Calculated properties

amorphous 1:3:6 indium-gallium-zinc oxide, O atom (bonded to 1 Ga and 2 Zn; 3.03 Å from the defect) at an O vacancy (charge 0; the missing O was bonded to 4 Zn; nearest metals Zn at 1.6 Å, Zn at 1.8 Å, Zn at 1.9 Å, Zn at 2.6 Å and Ga at 3.5 Å) by r²SCAN (remark: not checked against measurements; a learned potential made the glass; with the core hole its sign may differ) => initial-state ΔBE(O 1s) vs. the O mean in the defect-free film 0.08 eV, ΔE$_{B}$(O 1s, initial state) with respect to the same site in the defect-free cell 0.18 eV
amorphous In-Ga-Zn oxide (In:Ga:Zn = 10:1:1), O atom (bonded to 3 In and 1 Zn; 4.00 Å from the defect) at an O vacancy holding two H (charge 0; as two H on metals; the missing O was bonded to 3 In and 1 Ga; nearest metals Ga at 1.8 Å, In at 2.3 Å, In at 2.4 Å, In at 2.5 Å and In at 3.6 Å) by r²SCAN (remark: not checked against measurements; a learned potential made the glass; includes a lasting rearrangement of the glass; with the core hole its sign may differ) => initial-state ΔBE(O 1s) vs. the O mean in the defect-free film -0.10 eV, ΔE$_{B}$(O 1s, initial state) with respect to the same site in the defect-free cell -0.23 eV
amorphous 5:1:6 indium-gallium-zinc oxide, O atom (bonded to 4 In; 2.61 Å from the defect) at an O vacancy holding one H (charge -1; as H on metal; the missing O was bonded to 4 In; nearest metals In at 1.5 Å, In at 2.1 Å, In at 2.2 Å, In at 2.5 Å and Zn at 3.7 Å) by r²SCAN (remark: not checked against measurements; a learned potential made the glass; it may ionize in a larger cell; metals trap two of the electrons, and in HSE06 such forms are almost never as stable as charge +1; without the cell's charged background, about 0.2 eV higher per unit of positive charge; with the core hole its sign may differ) => initial-state ΔBE(O 1s) vs. the O mean in the defect-free film 0.04 eV, ΔE$_{B}$(O 1s, initial state) with respect to the same site in the defect-free cell -0.03 eV
amorphous Ga-Zn-O with Ga:Zn = 2:1, O atom (bonded to 2 Ga and 1 Zn; 3.70 Å from the defect) at an O vacancy (charge 0; the missing O was bonded to 3 Ga; nearest metals Ga at 1.6 Å, Ga at 1.7 Å, Zn at 3.4 Å, Zn at 3.4 Å and Ga at 3.5 Å) by r²SCAN (remark: not checked against measurements; a learned potential made the glass; includes a lasting rearrangement of the glass; with the core hole its sign may differ) => initial-state ΔBE(O 1s) vs. the O mean in the defect-free film 0.44 eV, ΔE$_{B}$(O 1s, initial state) with respect to the same site in the defect-free cell 0.29 eV
amorphous Ga-Zn-O with Ga:Zn = 1:2, O atom (bonded to 1 Ga and 2 Zn; 2.81 Å from the defect) at interstitial H (charge +1; as a hydroxyl; nearest metals Ga at 2.3 Å, Zn at 2.4 Å, Ga at 2.4 Å, Ga at 2.6 Å and Zn at 2.7 Å) by r²SCAN (remark: not checked against measurements; a learned potential made the glass; without the cell's charged background, about 0.2 eV higher per unit of positive charge; with the core hole its sign may differ) => initial-state ΔBE(O 1s) vs. the O mean in the defect-free film -0.28 eV, ΔE$_{B}$(O 1s, initial state) with respect to the same site in the defect-free cell -0.01 eV
amorphous 2:3:1 indium-gallium-zinc oxide, O atom (bonded to 2 Ga and 1 Zn; 3.87 Å from the defect) at an O vacancy with one H 4.2 Å away (charge -1; as H on metal; the missing O was bonded to 2 In and 2 Ga; the metals nearest to the vacant site are In at 1.6 Å, Zn at 1.8 Å, Ga at 1.9 Å, Ga at 3.1 Å and Ga at 3.6 Å) by r²SCAN (remark: not checked against measurements; a learned potential made the glass; it may ionize in a larger cell; metals trap two of the electrons, and in HSE06 such forms are almost never as stable as charge +1; without the cell's charged background, about 0.2 eV higher per unit of positive charge; with the core hole its sign may differ) => initial-state ΔBE(O 1s) vs. the O mean in the defect-free film 0.35 eV, ΔE$_{B}$(O 1s, initial state) with respect to the same site in the defect-free cell 0.07 eV
amorphous 1:2:1 indium-gallium-zinc oxide, O atom (neighbours Ga at 1.83 Å (which has 4 O), Zn at 1.97 Å (5 O), In at 2.05 Å (5 O); 3.6 Å from the defect) at an O vacancy (charge 0; the missing O was bonded to 2 Ga and 2 Zn; nearest metals Ga at 1.3 Å, Zn at 1.8 Å, Zn at 2.0 Å, Ga at 2.4 Å and Ga at 3.2 Å) by r²SCAN (remark: not checked against measurements; a learned potential made the glass; includes a lasting rearrangement of the glass; with the core hole its sign may differ) => initial-state ΔBE(O 1s) vs. the O mean in the defect-free film 0.21 eV, ΔE$_{B}$(O 1s, initial state) with respect to the same site in the defect-free cell 0.23 eV
amorphous In-Ga oxide (In:Ga = 3:1), O atom (bonded to 3 In and 1 Ga; 2.91 Å from the defect) (the higher in shift of 2 such) at an O vacancy holding one H (charge +1; as H on metal; the missing O was bonded to 4 In; nearest metals In at 2.2 Å, In at 2.4 Å, In at 2.6 Å, In at 2.7 Å and Ga at 2.9 Å) by r²SCAN (remark: not checked against measurements; a learned potential made the glass; without the cell's charged background, about 0.2 eV higher per unit of positive charge; with the core hole its sign may differ) => initial-state ΔBE(O 1s) vs. the O mean in the defect-free film 0.30 eV, ΔE$_{B}$(O 1s, initial state) with respect to the same site in the defect-free cell 0.13 eV
amorphous In-Zn-O with In:Zn = 5:1, O atom (bonded to 3 In and 1 Zn; 2.29 Å from the defect) at an O vacancy holding one H (charge -1; as H on metal; the missing O was bonded to 4 In; nearest metals In at 1.7 Å, In at 2.4 Å, In at 2.4 Å, In at 2.8 Å and Zn at 3.4 Å) by r²SCAN (remark: not checked against measurements; a learned potential made the glass; metals trap two of the electrons, and in HSE06 such forms are almost never as stable as charge +1; without the cell's charged background, about 0.2 eV higher per unit of positive charge; with the core hole its sign may differ) => initial-state ΔBE(O 1s) vs. the O mean in the defect-free film -0.20 eV, ΔE$_{B}$(O 1s, initial state) with respect to the same site in the defect-free cell 0.24 eV
amorphous 1:4:1 indium-gallium-zinc oxide, O atom (neighbours Ga at 1.85 Å (which has 4 O), Ga at 1.87 Å (4 O), In at 2.28 Å (6 O); 2.49 Å from the defect) at an O vacancy (charge 0; the missing O was bonded to 2 Ga and 1 Zn; nearest metals Ga at 1.6 Å, Zn at 1.7 Å, Ga at 2.2 Å, Ga at 2.6 Å and In at 3.3 Å) by r²SCAN (remark: not checked against measurements; a learned potential made the glass; with the core hole its sign may differ) => initial-state ΔBE(O 1s) vs. the O mean in the defect-free film 0.20 eV, ΔE$_{B}$(O 1s, initial state) with respect to the same site in the defect-free cell 0.49 eV
amorphous 1:3:2 indium-gallium-zinc oxide, O atom (bonded to 2 Ga and 1 Zn; 1.94 Å from the defect) at interstitial H (charge -1; as a hydroxyl; nearest metals Ga at 2.3 Å, Zn at 2.4 Å, Zn at 2.7 Å, In at 2.8 Å and Ga at 2.8 Å) by r²SCAN (remark: not checked against measurements; a learned potential made the glass; metals trap two of the electrons, and in HSE06 such forms are almost never as stable as charge +1; includes a lasting rearrangement of the glass; without the cell's charged background, about 0.2 eV higher per unit of positive charge; with the core hole its sign may differ) => initial-state ΔBE(O 1s) vs. the O mean in the defect-free film 0.27 eV, ΔE$_{B}$(O 1s, initial state) with respect to the same site in the defect-free cell 0.20 eV
amorphous In-Ga-O with In:Ga = 1:1, O atom (neighbours Ga at 1.89 Å (which has 4 O), Ga at 2.15 Å (5 O), In at 2.22 Å (5 O), In at 2.38 Å (4 O); 2.68 Å from the defect) at interstitial H (charge -1; as H on metal; nearest metals Ga at 1.7 Å, In at 1.8 Å, Ga at 2.7 Å, In at 3.1 Å and Ga at 3.3 Å) by r²SCAN (remark: not checked against measurements; a learned potential made the glass; usually not the lowest form at this charge; includes a lasting rearrangement of the glass; without the cell's charged background, about 0.2 eV higher per unit of positive charge; with the core hole its sign may differ) => initial-state ΔBE(O 1s) vs. the O mean in the defect-free film 0.75 eV, ΔE$_{B}$(O 1s, initial state) with respect to the same site in the defect-free cell 0.76 eV
amorphous In-Ga-O with In:Ga = 1:5, O atom (bonded to 3 Ga; 2.70 Å from the defect) at an O vacancy holding one H (charge -1; as H on metal; the missing O was bonded to 1 In and 2 Ga; nearest metals Ga at 1.4 Å, Ga at 1.6 Å, In at 2.4 Å, Ga at 2.8 Å and Ga at 3.4 Å) by r²SCAN (remark: not checked against measurements; a learned potential made the glass; metals trap two of the electrons, and in HSE06 such forms are almost never as stable as charge +1; without the cell's charged background, about 0.2 eV higher per unit of positive charge; with the core hole its sign may differ) => initial-state ΔBE(O 1s) vs. the O mean in the defect-free film 0.12 eV, ΔE$_{B}$(O 1s, initial state) with respect to the same site in the defect-free cell -0.16 eV
amorphous In-Zn-O with In:Zn = 1:5, O atom (bonded to 4 Zn; 2.57 Å from the defect) at interstitial H (charge -1; as H on metal; nearest metals Zn at 1.6 Å, Zn at 1.7 Å, Zn at 2.9 Å, Zn at 3.2 Å and Zn at 3.2 Å) by r²SCAN (remark: not checked against measurements; a learned potential made the glass; usually not the lowest form at this charge; includes a lasting rearrangement of the glass; without the cell's charged background, about 0.2 eV higher per unit of positive charge; with the core hole its sign may differ) => initial-state ΔBE(O 1s) vs. the O mean in the defect-free film -0.32 eV, ΔE$_{B}$(O 1s, initial state) with respect to the same site in the defect-free cell -0.18 eV
amorphous In-Zn oxide (In:Zn = 2:1), O atom (bonded to 3 In; 2.91 Å from the defect) at interstitial H (charge -1; as H on metal; nearest metals Zn at 1.7 Å, In at 1.9 Å, In at 2.7 Å, In at 3.1 Å and In at 3.2 Å) by r²SCAN (remark: not checked against measurements; a learned potential made the glass; usually not the lowest form at this charge; without the cell's charged background, about 0.2 eV higher per unit of positive charge; with the core hole its sign may differ) => initial-state ΔBE(O 1s) vs. the O mean in the defect-free film -0.56 eV, ΔE$_{B}$(O 1s, initial state) with respect to the same site in the defect-free cell -0.38 eV
amorphous In-Zn-O with In:Zn = 1:2, O atom (bonded to 1 In and 3 Zn; 3.42 Å from the defect) at an O vacancy (charge +2; the missing O was bonded to 2 In and 2 Zn; nearest metals Zn at 2.1 Å, Zn at 2.3 Å, In at 2.4 Å, In at 2.4 Å and Zn at 2.8 Å) by r²SCAN (remark: not checked against measurements; a learned potential made the glass; includes a lasting rearrangement of the glass; without the cell's charged background, about 0.2 eV higher per unit of positive charge; with the core hole its sign may differ) => initial-state ΔBE(O 1s) vs. the O mean in the defect-free film -0.26 eV, ΔE$_{B}$(O 1s, initial state) with respect to the same site in the defect-free cell -0.19 eV
amorphous Ga-Zn oxide (Ga:Zn = 1:1), O atom (bonded to 2 Ga and 2 Zn; 3.96 Å from the defect) at interstitial H (charge -1; as a hydroxyl; nearest metals Zn at 2.2 Å, Zn at 2.3 Å, Zn at 2.4 Å, Zn at 2.5 Å and Zn at 2.8 Å) by r²SCAN (remark: not checked against measurements; a learned potential made the glass; metals trap two of the electrons; includes a lasting rearrangement of the glass; without the cell's charged background, about 0.2 eV higher per unit of positive charge; with the core hole its sign may differ) => initial-state ΔBE(O 1s) vs. the O mean in the defect-free film 0.02 eV, ΔE$_{B}$(O 1s, initial state) with respect to the same site in the defect-free cell 0.15 eV
amorphous 1:1:2 indium-gallium-zinc oxide, O atom (bonded to 2 In and 2 Zn; 3.88 Å from the defect) at interstitial H (charge +1; as a hydroxyl; nearest metals Zn at 2.5 Å, Zn at 2.5 Å, In at 2.7 Å, In at 2.7 Å and In at 2.7 Å) by r²SCAN (remark: not checked against measurements; a learned potential made the glass; includes a lasting rearrangement of the glass; without the cell's charged background, about 0.2 eV higher per unit of positive charge; with the core hole its sign may differ) => initial-state ΔBE(O 1s) vs. the O mean in the defect-free film 0.30 eV, ΔE$_{B}$(O 1s, initial state) with respect to the same site in the defect-free cell 0.11 eV
amorphous In-Ga-Zn oxide (In:Ga:Zn = 4:1:1), O atom (bonded to 1 In and 2 Ga; 2.95 Å from the defect) at an O vacancy holding one H (charge +1; as H on metal; the missing O was bonded to 2 In, 1 Ga and 1 Zn; nearest metals Ga at 1.9 Å, In at 2.3 Å, Zn at 2.5 Å, In at 2.7 Å and In at 3.9 Å) by r²SCAN (remark: not checked against measurements; a learned potential made the glass; without the cell's charged background, about 0.2 eV higher per unit of positive charge; with the core hole its sign may differ) => initial-state ΔBE(O 1s) vs. the O mean in the defect-free film 0.26 eV, ΔE$_{B}$(O 1s, initial state) with respect to the same site in the defect-free cell 0.01 eV
amorphous 5:1:3 indium-gallium-zinc oxide, O atom (bonded to 4 In; 3.57 Å from the defect) at an O vacancy (charge 0; the missing O was bonded to 4 In; nearest metals In at 1.8 Å, In at 1.9 Å, In at 1.9 Å, In at 3.6 Å and In at 3.7 Å) by r²SCAN (remark: not checked against measurements; a learned potential made the glass; with the core hole its sign may differ) => initial-state ΔBE(O 1s) vs. the O mean in the defect-free film -0.33 eV, ΔE$_{B}$(O 1s, initial state) with respect to the same site in the defect-free cell 0.15 eV
amorphous 3:2:1 indium-gallium-zinc oxide, O atom (of a hydroxyl; neighbours Zn at 2.14 Å (which has 5 O), In at 2.18 Å (5 O), In at 2.36 Å (6 O), In at 2.50 Å (6 O); H at 0.978 Å; 0.98 Å from the defect) at interstitial H (charge +1; as a hydroxyl; nearest metals In at 2.3 Å, In at 2.5 Å, In at 2.6 Å, Zn at 2.7 Å and In at 2.8 Å) by r²SCAN (remark: not checked against measurements; a learned potential made the glass; without the cell's charged background, about 0.2 eV higher per unit of positive charge; with the core hole its sign may differ) => initial-state ΔBE(O 1s) vs. the O mean in the defect-free film 0.54 eV, ΔE$_{B}$(O 1s, initial state) with respect to the same site in the defect-free cell 1.28 eV
amorphous In-Ga-O with In:Ga = 2:1, O atom (bonded to 2 In and 1 Ga; 3.72 Å from the defect) at an O vacancy holding one H (charge -1; as H on metal; the missing O was bonded to 2 In and 2 Ga; nearest metals In at 1.9 Å, Ga at 1.9 Å, Ga at 2.1 Å, In at 2.6 Å and Ga at 3.5 Å) by r²SCAN (remark: not checked against measurements; a learned potential made the glass; metals trap two of the electrons, and in HSE06 such forms are almost never as stable as charge +1; without the cell's charged background, about 0.2 eV higher per unit of positive charge; with the core hole its sign may differ) => initial-state ΔBE(O 1s) vs. the O mean in the defect-free film -0.60 eV, ΔE$_{B}$(O 1s, initial state) with respect to the same site in the defect-free cell 0.11 eV
amorphous Ga-Zn oxide (Ga:Zn = 1:5), O atom (bonded to 4 Zn; 3.15 Å from the defect) at an O vacancy (charge 0; the missing O was bonded to 1 Ga and 2 Zn; nearest metals Ga at 1.5 Å, Zn at 1.5 Å, Zn at 2.2 Å, Zn at 3.2 Å and Zn at 3.6 Å) by r²SCAN (remark: not checked against measurements; a learned potential made the glass; with the core hole its sign may differ) => initial-state ΔBE(O 1s) vs. the O mean in the defect-free film -0.22 eV, ΔE$_{B}$(O 1s, initial state) with respect to the same site in the defect-free cell 0.02 eV
Ga$_{2}$O$_{3}$ in the amorphous phase, O atom (bonded to 3 Ga; 3.83 Å from the defect) at interstitial H (charge +1; as a hydroxyl; nearest metals Ga at 2.4 Å, Ga at 2.7 Å, Ga at 3.1 Å, Ga at 3.3 Å and Ga at 3.3 Å) by r²SCAN (remark: not checked against measurements; a learned potential made the glass; without the cell's charged background, about 0.2 eV higher per unit of positive charge; with the core hole its sign may differ) => initial-state ΔBE(O 1s) vs. the O mean in the defect-free film -0.77 eV, ΔE$_{B}$(O 1s, initial state) with respect to the same site in the defect-free cell -0.04 eV